At the r2SCAN on HSE06 geometries level, the Al_In-Al_In associate in cubic In2O3 (charge +1, spin 1/2, on the In site with 6 O at a mean 2.18 Å and the In site with 6 O at a mean 2.19 Å, about C1 symmetry, nucleus: In with 6 O at 2.17 to 2.22 Å, 3.88 Å from the atom with the most spin) (remark: the isotropic part lacks core polarization) shows a ¹¹⁵In isotropic hyperfine constant of -52.1 MHz and an axial component of the ¹¹⁵In hyperfine tensor, (A∥ − a_iso)/2 of 2.10 MHz.